Crystal	Space group	Method	R(450 nm) [%]	R(550 nm) [%]	R(633 nm) [%]	R(650 nm) [%]
CaAg2Sn	Fm-3m	r²SCAN	67	73	63	61
Hf3Ga3Al2	Cmcm	r²SCAN	50	53	52	52
CaLa2ScTe4	P2/m	r2SCAN+rVV10	21	12	14	15
YMg3Ni8	R3m	r²SCAN	50	61	63	63
Mg2Ag5Ga	Pbam	r²SCAN	72	78	77	77
Sr3LaB24	Cmmm	r²SCAN	30	27	22	21
Ta2V	Cmcm	r²SCAN	61	62	60	60
Ni2CuIn	Pmmn	r²SCAN	50	55	58	59
Sr2CuSn3	Fmmm	r²SCAN	45	50	48	48
ZrRhCu2	I-4m2	r²SCAN	55	57	55	55
Sc4SiC2Sb	P-6m2	r²SCAN	47	53	56	56
shandite Co3In2S2	-	r²SCAN	41	44	48	48
LaCu4In8	I4/mmm	r²SCAN	71	71	74	74
Y4RuPd3	P4/mmm	r²SCAN	41	52	57	58
Y6AgGa5	Cmmm	r²SCAN	58	58	59	59
ScAgGa	P6_3/mmc	r²SCAN	41	47	57	58
Ca2Mg3Sn4	Cmce	r²SCAN	55	51	51	52
YSc2RhPd2Sn3	Amm2	r²SCAN	46	53	50	49
In5Bi6	Immm	r2SCAN+rVV10	76	74	75	75
CaSc5Bi6	C2/m	r2SCAN+rVV10	46	45	44	44
La10Ge4N3	I4/mmm	r²SCAN	43	47	44	44
Zr2Rh5Pt	Pbam	r²SCAN	56	47	54	58
MnRuIrSi	F-43m	r²SCAN	46	47	52	53
Ir4Zn5Ga	C2/m	r²SCAN	51	57	61	61
ScCu3	R-3m	r²SCAN	44	58	61	61
ScCuAl5	P4/mmm	r²SCAN	57	58	56	54
AgAu2SiTe4	I-42m	r2SCAN+rVV10	31	28	28	28
ScMg2Al	Pmmm	r²SCAN	52	58	60	61
La6Pt13Al4	Im-3m	r²SCAN	41	49	58	57
Ag2SnSe3	Imm2	r2SCAN+rVV10	24	25	27	27
PaRuPt2	P4/mmm	r²SCAN	51	48	46	47
ruthenium monosilicide	P2_1/c	r²SCAN	50	46	43	42